Compound  System  Theory  Remark  Isotropic ¹⁷O hyperfine coupling [MHz]  Principal ¹⁷O hyperfine value (smallest in size) [MHz]  Principal ¹⁷O hyperfine value (middle in size) [MHz]  Principal ¹⁷O hyperfine value (largest in size) [MHz]
InGaZnO₄ in the amorphous state  O atom (neighbours Ga at 1.85 Å (which has 3 O), Ga at 1.90 Å (4 O), In at 2.19 Å (5 O); 3.07 Å from the defect) at an O vacancy (charge +1; the missing O was bonded to 1 In, 1 Ga and 2 Zn; nearest metals Ga at 1.9 Å, Zn at 2.2 Å, Zn at 2.3 Å, In at 2.5 Å and Zn at 3.3 Å)  LAK on r2SCAN geometries  not checked against measurements; a learned potential made the glass; it may ionize in a larger cell; this form is never the stable one in HSE06  -68.9  -60.9  -61.0  -84.9